DFT results

compound, system, theory, remark, oxygen-17 quadrupolar coupling C_Q [MHz]
a-InGaZnO₄ at a low density of 4.75 g/cm³, "O atom (bonded to 2 In, 1 Ga and 1 Zn; 2.85 Å from the defect) at an O vacancy (charge 0; the missing O was bonded to 2 In, 1 Ga and 1 Zn; nearest metals Zn at 1.8 Å, Ga at 1.9 Å, In at 2.6 Å, In at 2.6 Å and Ga at 3.3 Å)", LAK on r²SCAN geometries, such values missed their lab check; a learned potential made the glass, 2.67